Computed values

Formula & Case & Method & W–H bond length [Å] & Smallest bond length d(W–W) [Å] & Longest W-W bond distance [Å] \\
\hline
bare (110)-oriented tungsten surface & surface W atom (bonded to H and 10 W; level with the adsorbate-free surface's top heavy atom; one of 2 alike) beside intact adsorbed HfCp(NMe2)3, coverage 0.88 per nm² & r2SCAN+rVV10 & 2.17 & 2.66 & 3.20 \\